Calculated properties

formula & space group & system & theory & remark & result \\
\hline
trigonal ordered Ba$_{0.5}$Ca$_{0.5}$AuBi & P$\bar{3}$m1 & - & HSE06 & - & shear modulus (Hill average) 24.77 GPa; Young's modulus (Hill average) 62.61 GPa; elastic constant C11 112.6 GPa; elastic constant C12 50.04 GPa; elastic constant C13 18.00 GPa; elastic constant C33 48.91 GPa \\
monoclinic ordered In$_{0.5}$Al$_{0.25}$Ga$_{0.25}$Te$_{0.75}$Se$_{0.25}$ & Cm & - & PBEsol & - & shear modulus (Hill average) 12.82 GPa; Young's modulus (Hill average) 32.55 GPa; highest zone-centre vibration of the computed cell 357.2 cm⁻¹; energy of mixing from In2AlGaSe4 and In2AlGaTe4 in the Cm structure -0.999 meV/atom; Poisson's ratio (Hill average) 0.269; longitudinal speed of sound in a polycrystal 2.663 km/s \\
GaAl2BAs4 & P3m1 & - & PET-OMAD-S (machine-learned potential) & - & shear modulus (Hill average) 40.22 GPa; Young's modulus (Hill average) 102.5 GPa; elastic constant C11 127.0 GPa; elastic constant C12 53.15 GPa; elastic constant C13 36.29 GPa; elastic constant C33 178.0 GPa \\
monoclinic Cd1 K1 Na1 O2 & C2/m & - & MACE-MPA-0 (machine-learned potential) & - & shear modulus (Hill average) 20.54 GPa; Young's modulus (Hill average) 51.85 GPa; Poisson's ratio (Hill average) 0.262; longitudinal speed of sound in a polycrystal 4.091 km/s; transverse speed of sound in a polycrystal 2.323 km/s; elastic Debye temperature 293.3 K \\
rhombohedral Cu3 Ni4 Pd1 & R$\bar{3}$m & - & EAM (force field) & - & shear modulus (Hill average) 62.38 GPa; Young's modulus (Hill average) 162.4 GPa; elastic constant C11 242.4 GPa; elastic constant C12 94.49 GPa; elastic constant C13 75.00 GPa; elastic constant C33 257.1 GPa \\
rhombohedral Cu1 Ta2 V3 & R$\bar{3}$m & - & PET-OMat-S (machine-learned potential) & - & shear modulus (Hill average) 57.70 GPa; Young's modulus (Hill average) 155.7 GPa; elastic constant C11 233.6 GPa; elastic constant C12 146.0 GPa; elastic constant C13 124.4 GPa; elastic constant C33 296.1 GPa \\
BaSrPdMg & R3m & - & PET-OMat-S (machine-learned potential) & - & shear modulus (Hill average) 8.41 GPa; Young's modulus (Hill average) 22.62 GPa; elastic constant C11 42.47 GPa; elastic constant C12 27.35 GPa; elastic constant C13 14.86 GPa; elastic constant C33 29.30 GPa \\
tetragonal Al2 As1 Ga1 P2 & I$\bar{4}$m2 & - & GFN1-xTB (tight binding) & - & shear modulus (Hill average) 34.75 GPa; Young's modulus (Hill average) 89.12 GPa; elastic constant C11 122.0 GPa; elastic constant C12 29.92 GPa; elastic constant C13 52.77 GPa; elastic constant C33 98.78 GPa \\
In2CO & R-3m & - & MACE-MPA-0 (machine-learned potential) & - & shear modulus (Hill average) 26.30 GPa; Young's modulus (Hill average) 73.31 GPa; elastic constant C11 159.8 GPa; elastic constant C12 92.51 GPa; elastic constant C13 78.78 GPa; elastic constant C33 219.6 GPa \\
monoclinic Au4 Sc1 Y1 & C2/m & - & PET-OMat-S (machine-learned potential) & - & shear modulus (Hill average) 43.17 GPa; Young's modulus (Hill average) 114.0 GPa; Poisson's ratio (Hill average) 0.320; longitudinal speed of sound in a polycrystal 3.576 km/s; transverse speed of sound in a polycrystal 1.839 km/s; elastic Debye temperature 225.9 K \\
cubic Nb1 Ti1 V1 W1 & F$\bar{4}$3m & - & PET-OMAD-S (machine-learned potential) & - & shear modulus (Hill average) 29.10 GPa; Young's modulus (Hill average) 82.59 GPa; elastic constant C11 219.5 GPa; elastic constant C12 145.5 GPa; elastic constant C44 24.77 GPa; Poisson's ratio (Hill average) 0.419 \\
monoclinic ordered Sc$_{0.25}$In$_{0.25}$Al$_{0.5}$N & C2/m & - & MACE-MPA-0 (machine-learned potential) & - & shear modulus (Hill average) 126.4 GPa; Young's modulus (Hill average) 315.2 GPa; Poisson's ratio (Hill average) 0.246; longitudinal speed of sound in a polycrystal 8.322 km/s; transverse speed of sound in a polycrystal 4.828 km/s; elastic Debye temperature 732.6 K \\
Rb3KPo2 & P-4m2 & - & PET-MAD-S 1.6 (machine-learned potential) & - & shear modulus (Hill average) 6.60 GPa; Young's modulus (Hill average) 16.69 GPa; highest zone-centre vibration of the computed cell 125.7 cm⁻¹; energy of mixing from K2Po and Rb2Po in the Fm-3m structure 6.626 meV/atom; Poisson's ratio (Hill average) 0.265; longitudinal speed of sound in a polycrystal 2.355 km/s \\
K2I3Cl & P-1 & - & r2SCAN & - & shear modulus (Hill average) 4.13 GPa; Young's modulus (Hill average) 10.77 GPa; highest zone-centre vibration of the computed cell 234.9 cm⁻¹; Poisson's ratio (Hill average) 0.303; longitudinal speed of sound in a polycrystal 2.205 km/s; transverse speed of sound in a polycrystal 1.171 km/s \\
Sc2Zr2Si3GeAs4 & Fmm2 & - & PET-MAD-S 1.6 (machine-learned potential) & - & shear modulus (Hill average) 32.79 GPa; Young's modulus (Hill average) 88.09 GPa; highest zone-centre vibration of the computed cell 278.3 cm⁻¹; Poisson's ratio (Hill average) 0.343; longitudinal speed of sound in a polycrystal 5.018 km/s; transverse speed of sound in a polycrystal 2.453 km/s \\
orthorhombic Hg2 Se2 Sn1 Te1 & Imm2 & - & r2SCAN & doubtful: it relaxed to a cell whose proportions differ from the given one's by over 8% & shear modulus (Hill average) 10.18 GPa; Young's modulus (Hill average) 26.62 GPa; Poisson's ratio (Hill average) 0.307; longitudinal speed of sound in a polycrystal 2.243 km/s; transverse speed of sound in a polycrystal 1.183 km/s \\
orthorhombic In2 O5 Sn1 & Cmcm & - & PET-OMAD-S (machine-learned potential) & - & shear modulus (Hill average) 49.27 GPa; Young's modulus (Hill average) 132.9 GPa; Poisson's ratio (Hill average) 0.349; longitudinal speed of sound in a polycrystal 5.825 km/s; transverse speed of sound in a polycrystal 2.807 km/s; elastic Debye temperature 387.8 K \\
orthorhombic Al1 Fe1 O3 & Amm2 & - & PBEsol & not the ground state; doubtful & shear modulus (Hill average) 64.61 GPa; Young's modulus (Hill average) 170.3 GPa; Poisson's ratio (Hill average) 0.318; longitudinal speed of sound in a polycrystal 7.502 km/s; transverse speed of sound in a polycrystal 3.874 km/s; elastic Debye temperature 597.5 K \\
stannite CZSiS & - & - & PET-OMAD-S (machine-learned potential) & - & shear modulus (Hill average) 35.50 GPa; Young's modulus (Hill average) 93.91 GPa; elastic constant C11 117.1 GPa; elastic constant C12 74.28 GPa; elastic constant C13 73.69 GPa; elastic constant C33 117.5 GPa \\
monoclinic Ta1 V10 Zr1 & C2/m & - & MACE-MPA-0 (machine-learned potential) & - & shear modulus (Hill average) 25.40 GPa; Young's modulus (Hill average) 71.85 GPa; Poisson's ratio (Hill average) 0.414; longitudinal speed of sound in a polycrystal 4.844 km/s; transverse speed of sound in a polycrystal 1.853 km/s; elastic Debye temperature 255.9 K \\
tetragonal As1 In4 N1 P1 Sb1 & I$\bar{4}$ & - & PBEsol & - & shear modulus (Hill average) 28.84 GPa; Young's modulus (Hill average) 75.71 GPa; elastic constant C11 94.13 GPa; elastic constant C12 54.58 GPa; elastic constant C13 55.35 GPa; elastic constant C33 87.23 GPa \\
cubic Ca1 Cs2 F6 Mg1 & Fm$\bar{3}$m & - & PBEsol & - & shear modulus (Hill average) 34.74 GPa; Young's modulus (Hill average) 87.70 GPa; elastic constant C11 108.6 GPa; elastic constant C12 37.87 GPa; elastic constant C44 34.33 GPa \\
Sn3GeSi & R3m & - & MACE-MPA-0 (machine-learned potential) & - & shear modulus (Hill average) 15.19 GPa; Young's modulus (Hill average) 41.05 GPa; elastic constant C11 69.62 GPa; elastic constant C12 37.54 GPa; elastic constant C13 31.29 GPa; elastic constant C33 74.98 GPa \\
tetragonal Cd1 K2 O4 Ti1 & I$\bar{4}$ & - & MACE-MPA-0 (machine-learned potential) & doubtful: it relaxed to a cell whose proportions differ from the given one's by over 8% & shear modulus (Hill average) 12.39 GPa; Young's modulus (Hill average) 33.69 GPa; elastic constant C11 87.79 GPa; elastic constant C12 30.00 GPa; elastic constant C13 42.14 GPa; elastic constant C33 35.44 GPa \\
tetragonal Ag4 Ce1 La1 Y6 & I4/mmm & - & MACE-MPA-0 (machine-learned potential) & - & shear modulus (Hill average) 24.87 GPa; Young's modulus (Hill average) 62.72 GPa; highest zone-centre vibration of the computed cell 125.3 cm⁻¹; energy of mixing from LaY3Ag2 and CeY3Ag2 in the P4/mmm structure 4.226 meV/atom; Poisson's ratio (Hill average) 0.261; longitudinal speed of sound in a polycrystal 3.492 km/s \\
cotunnite-type plumbous bromide & Pnma & pressure: 2 GPa & r2SCAN & - & shear modulus (Hill average) 11.44 GPa; Young's modulus (Hill average) 30.98 GPa; Poisson's ratio (Hill average) 0.353; longitudinal speed of sound in a polycrystal 2.695 km/s; transverse speed of sound in a polycrystal 1.283 km/s \\
monoclinic Co2 Ir1 V3 & C2/m & - & MACE-MPA-0 (machine-learned potential) & - & shear modulus (Hill average) 79.21 GPa; Young's modulus (Hill average) 211.5 GPa; highest zone-centre vibration of the computed cell 252.3 cm⁻¹; energy of mixing from VIr and VCo in the P4/mmm structure -19.56 meV/atom; Poisson's ratio (Hill average) 0.335; longitudinal speed of sound in a polycrystal 5.578 km/s \\
orthorhombic ordered BaPdTe$_{0.25}$Se$_{0.75}$ & Imm2 & - & SevenNet-0 (machine-learned potential) & - & shear modulus (Hill average) 18.45 GPa; Young's modulus (Hill average) 49.83 GPa; highest zone-centre vibration of the computed cell 128.3 cm⁻¹; energy of mixing from BaPdTe and BaPdSe in the P63/mmc structure 3.773 meV/atom; Poisson's ratio (Hill average) 0.351; longitudinal speed of sound in a polycrystal 3.461 km/s \\
Zr2MoMg & P4/mmm & - & SevenNet-l3i5 (machine-learned potential) & doubtful: it relaxed to a cell whose proportions differ from the given one's by over 8% & shear modulus (Hill average) 17.64 GPa; Young's modulus (Hill average) 49.27 GPa; elastic constant C11 122.0 GPa; elastic constant C12 89.23 GPa; elastic constant C13 79.63 GPa; elastic constant C33 71.64 GPa \\
tetragonal Hf1 Zn3 Zr4 & P4/mmm & - & PET-OMat-S (machine-learned potential) & - & shear modulus (Hill average) 40.10 GPa; Young's modulus (Hill average) 106.3 GPa; elastic constant C11 140.0 GPa; elastic constant C12 73.77 GPa; elastic constant C13 92.44 GPa; elastic constant C33 119.5 GPa \\
Pt3Pd3Ag3In2Ga & Cmm2 & - & PET-MAD-S 1.6 (machine-learned potential) & - & shear modulus (Hill average) 43.18 GPa; Young's modulus (Hill average) 116.7 GPa; highest zone-centre vibration of the computed cell 195.6 cm⁻¹; energy of mixing from PtPdAgGa and PtPdAgIn in the P4mm structure 17.97 meV/atom; Poisson's ratio (Hill average) 0.351; longitudinal speed of sound in a polycrystal 3.822 km/s \\
Mg2Ti2Pd & I4/mmm & - & PET-OMAD-S (machine-learned potential) & - & shear modulus (Hill average) 28.22 GPa; Young's modulus (Hill average) 74.91 GPa; elastic constant C11 103.7 GPa; elastic constant C12 44.80 GPa; elastic constant C13 65.95 GPa; elastic constant C33 90.76 GPa \\